Calculated properties

At the r2SCAN level, Al$_3$Ga$_2$P$_5$ (No. 160) (under uniaxial strain of +2.4% in the [11$\bar{2}$0] direction) shows a calculated energy band gap of 1.69 eV.